Within LDA, tetragonal CuAl₃ [P4/nmm, No. 129] (in the AgAl₃ lattice) is found to have a D(E) averaged from about 0.2 eV below to about 0.2 eV above E_F of 0.366 states/eV per atom.